First-principles data

Within DFT (r2SCAN), a (11$\bar{2}$0) slab of La$_{2}$PtSe [No. 166] (12.4 Å thick film) is found to have a surface energy σ of 0.95 J/m2.

Within r2SCAN+rVV10, a (110) slab of BaCuMnSe$_{3}$ [No. 63] (7.6 Å thick film) is found to have a density of states within about 0.2 eV of the Fermi energy of 0.293 states/eV per atom, a spin polarization P close to the Fermi level of 98.58 % and a highest spin moment of any atom of 4.182 μ_B.

Within DFT (PBEsol), Li_Au in AuNi4Tm [F-43m, no. 216] (1 of 4 replaced) is found to have a unit-cell edge length a of 6.835 Å, an average nearest-neighbor distance at the 16-coordinate dopant site of 2.866 Å and a per-atom volume change ΔV/V$_{0}$ of -0.396 %.

A (100) slab of Cd$_{2}$Hg$_{2}$ZnS$_{5}$ [No. 119] (4.0 Å thick film) was studied in DFT (PBEsol), where its ionisation energy equals 5.68 eV.